Calculated properties

1. GeCrTe3, 2D sheet: rSCAN magnetization M 0.60 μ_B/atom